First-principles data

orthorhombic Sc₄ZrN₅(010) slab (Immm, #71), 6.7 Å thick film
functional: HSE12s
remark: doubtful
work function: 1.94 eV

tetragonal IrNi₄Zn₅(110) slab (P4/mmm, #123), 8.3 Å thick film
functional: PBEsol
work function: 4.82 eV

LiNbO3-type ZnGeO3 (R3c), Ag substituting for Zn, 1 in 14
functional: r2SCAN
net spin moment of the cell: 1 μB
largest spin moment on one atom: 0.439 μB

tetragonal MgNbPt₂ (P4/mmm, #123), neutral Nb antisite on the Mg site (Nb_Mg), supercell size: 32 atoms
functional: vdW-DF3-opt2
density of states within about 0.4 eV of the Fermi level: 0.566 states/eV per atom

monoclinic HfSnS₄ (C2/m, #12)
functional: HSE06+D3(BJ)
calculated widest gap near the Fermi level: 1.035 eV
calculated gap between filled and empty levels: 1.035 eV

LaPd4Ge2 (P42/mnm)
functional: r²SCAN+SOC
density of states within about 0.4 eV of the Fermi level: 0.522 states/eV per atom

tetragonal Ba₂MgAg₇ (P4̄m2, #115), Ca at the Mg position (Ca_Mg), 1/4 substitution
functional: PBEsol
substitution energy: -0.19 eV

cubic TaPdCu₄ (F4̄3m, #216), Ag at the Pd position (Ag_Pd), 1/4 substitution
functional: r²SCAN+SOC
substitution energy: 1.21 eV

monoclinic Sn₅Ge₄Si₃ (Cm, #8), Tl at the Sn position (Tl_Sn) (next to 1 Ge and 3 Sn), 1/15 substitution
functional: SG4
density of states within about 0.4 eV of the Fermi level: 0.196 states/eV per atom

tetragonal Ta₃Au(110) slab (P4/mmm, #123), 9.5 Å thick film
functional: PET-MAD-S 1.6 (machine-learned potential)
surface energy: 2.22 J/m²

monoclinic Ta₃TiCu₆Ga₂ (Cm, #8)
functional: PBEsol
remark: doubtful: it relaxed to a cell whose proportions differ from the given one's by over 8%
volume: 14.0 Å³ per atom

tetragonal Mg₄PtCu(100) slab (I422, #97), 12.8 Å thick film
functional: HSE06
remark: doubtful: it includes the strain energy of another functional's geometry
surface energy: 1.14 J/m²

monoclinic Pt₂Pd₄In (C2/m, #12)
functional: HSE06
remark: doubtful: it includes the strain energy of another functional's geometry
formation energy: -0.39 eV per atom

triclinic Zr₂TiPdNi₃As₄ (P1, #1)
functional: HSE06
calculated gap between filled and empty levels: 0.000 eV

orthorhombic Sr₄HfCoO₈ (Cmmm, #65), neutral missing O atom (v_O) (next to 1 Hf), 28-atom supercell, elemental reference states
functional: r²SCAN+rVV10
remark: doubtful: it includes the strain energy of another functional's geometry
formation energy: 5.09 eV

monoclinic HfTa₂SnSe₈ (P2/m, #10)
functional: HISS
density of states within about 0.4 eV of the Fermi level: 0.159 states/eV per atom